{"compound": "Cd5 S6 Se1 Zn2", "space_group": "No. 160", "system": "neutral vacant sulfur site (site 3 of 6), supercell size: 42 atoms", "method": "r2SCAN+D3(BJ)", "calculated widest band gap in the vicinity of the Fermi level [eV]": 1.702, "calculated energy separation between the highest filled and lowest empty states [eV]": 1.702}
{"compound": "Cu2 Pt1 Rh1(11-20) slab", "space_group": "No. 160", "system": "slab thickness = 6.6 Å", "method": "r2SCAN meta-GGA", "remark": "doubtful", "DOS near E_F (about ±0.2 eV) [states/eV per atom]": 1.156}